monoclinic Rh$_3$IrSn$_4$ in Pm by DFT-r2SCAN => incompressibility 134 GPa
CuN4H12I4 in C2/m by r2SCAN+U+rVV10 => enthalpy of formation -0.4 eV atom⁻¹